Computed values

Ge₃Si₅ in R3m, Sb substituting for Si (site 2 of 5), 1 out of 20 by LDA (remark: doubtful: it includes the strain energy of another functional's geometry) -> substitution energy 0.85 eV
Au5Cd8 in I-43m, Ga substituting for Au (13-fold site), 1 in 10 by GGA-PBE (remark: doubtful) -> substitution energy 0.41 eV